{"formula": "TiPt₂(010)", "sg": "Immm, no. 71", "case": "5.7 Å film", "xc": "HSE03+SOC", "calculated band-gap energy [eV]": 0.0}
{"formula": "Ba₃Lu₂O₆", "sg": "I4/mmm, no. 139", "xc": "DFT (r2SCAN)", "calculated minimum direct band gap [eV]": 2.884}
{"formula": "PdNiAu₂Sn₆(010)", "sg": "P2₁/c, no. 14", "case": "12.8 Å film", "xc": "DFT (r2SCAN)", "vacuum work function [eV]": 4.4}
{"formula": "Cu₂HgGeSSe₃(010)", "sg": "Cm, no. 8", "case": "16.1 Å film", "xc": "DFT (r2SCAN)", "calculated minimum direct band gap [eV]": 0.487}
{"formula": "ZnAl₂Se₄", "sg": "P-42m, no. 111", "case": "Seᵢ[0] defect, 56-atom cell, from the pure elements", "xc": "MACE-MPA-0 (machine-learned potential)", "remark": "doubtful", "E_f [eV]": 1.8}
{"formula": "Mg2Y3", "sg": "P4/mmm", "case": "neutral Y-on-Mg antisite (site 1 of 2), 40-atom cell", "xc": "DFT (r2SCAN)", "mean outward displacement of first-shell atoms from the defect site [Å]": 0.109, "maximum host-atom displacement [Å]": 0.174}
{"formula": "Ru2Co3", "sg": "C2/m", "case": "(100) surface, 3.6 Å film", "xc": "DFT (r2SCAN)", "net magnetic moment μ [μ_B/atom]": 2.0}
{"formula": "Y₂InP", "sg": "R-3m, no. 166", "xc": "DFT (r2SCAN)", "density of states within about 0.2 eV of the Fermi energy [states/eV per atom]": 0.426, "average Fermi velocity [10⁵ m/s]": 5.610}
{"formula": "EuHg₃", "case": "(0001) film, about 8 Å thick, with La for the outermost Eu", "xc": "DFT-LDA", "largest single-site spin moment (m_max) [μB]": 7.064}
{"formula": "TiNb₂Mo₃(100)", "sg": "Cmm2, no. 35", "case": "9.5 Å film", "xc": "DFT (r2SCAN)", "vacuum work function [eV]": 3.7}
{"formula": "PtPdNi₂(11-20)", "sg": "R3m, no. 160", "case": "5.3 Å film", "xc": "DFT (r2SCAN)", "vacuum work function [eV]": 4.8}
{"formula": "In₅PAs₂Sb₂", "sg": "I-4m2, no. 119", "xc": "DFT (PBEsol)", "elastic stiffness coefficient c44 [GPa]": 31.08, "isotropic Poisson ratio (VRH)": 0.302, "empirical Vickers hardness estimate [GPa]": 3.584, "longitudinal wave velocity of the polycrystalline aggregate [km/s]": 3.889, "v_t (polycrystal) [km/s]": 2.073, "θ_D from elastic constants [K]": 221.9}
{"formula": "W₂MoSeS₃Te₂", "sg": "Cm, no. 8", "xc": "PET-OMAD-S+D3(BJ) (machine-learned potential)", "G_VRH [GPa]": 50.43, "VRH-averaged elastic modulus E [GPa]": 123.5, "maximum phonon frequency at Γ (simulation cell) [cm-1]": 410.7, "ΔE_mix vs. Cm W₂MoS₄Te₂ and Cm W₂MoSe₄Te₂ [meV/atom]": -5.742, "isotropic Poisson ratio (VRH)": 0.224}
{"formula": "In₂Al₃P₃Sb₂(11-20)", "sg": "R3m, no. 160", "case": "8.3 Å film", "xc": "PET-OMAD-S (machine-learned potential)", "surface energy [J m⁻²]": 0.5}
{"formula": "BaCaCdSb₂", "sg": "Cmc2₁, no. 36", "xc": "DFT-LDA", "calculated band-gap energy [eV]": 0.3}
{"formula": "MgZr6Bi2", "sg": "P-62m", "case": "(10-10) surface, 6.7 Å film", "xc": "DFT-LDA", "density of states within about 0.2 eV of the Fermi energy [states/eV per atom]": 1.405}